At the r2SCAN level, GaSr$_2$GeN in P2$_1$/m shows an atomic volume of 23.4 Å3/atom.
According to r2SCAN, IrZr$_3$ in I-42m has a mass per unit volume of 9.30 g/cm^3, a ΔE vs. competing phases of 1 meV/atom, a crystal binding energy relative to isolated atoms of 6.62 eV atom⁻¹ and a Fermi-level density of states of 1.00 per eV per atom.
According to r2SCAN, CrBa$_3$O$_6$ in R-3 has an atomic volume of 17.4 Å3/atom.
At the r²SCAN+rVV10 level, Au$_3$Na$_3$Sb$_2$ in R-3m shows a bulk modulus K of 36 GPa.